Calculations on VCrMo2N4 (P-3m1, #164) (-1.2% biaxial strain parallel to (0001)) with SevenNet-0 (machine-learned potential) yield a mean atomic volume of 9.2 A^3/atom.
With r2SCAN meta-GGA, we obtain for Li2PNO2 (Cmc21) (+3% biaxial strain in the (010) plane, other dimensions held) an ε_s of 6.9.